DFT results

* TiBiFe₂O₆ (R3): SevenNet-0 (machine-learned potential) (remark: not the ground state) polycrystalline shear modulus in the Voigt-Reuss-Hill approximation 37.80 GPa, E_VRH 101.9 GPa, elastic constant C11 198.5 GPa, elastic constant C12 106.5 GPa, elastic constant C13 73.66 GPa, elastic constant C33 133.7 GPa